Cu2NbSi4Zr in P4mm, No. 99 | HSE06 | formation energy: -0.53 eV/atom
Sr2MgMoO6 in P-1 | WC (remark: doubtful: it includes the strain energy of another functional's geometry) | formation energy: -2.73 eV/atom